Simulation summary

With r²SCAN, we obtain for a neutral Cl self-interstitial in Cs2SnCl4Br2 [I4/mmm, tetragonal] (36 atoms/cell) a total spin moment per cell of 1 μ_B and a highest spin moment of any atom of 0.518 μ_B.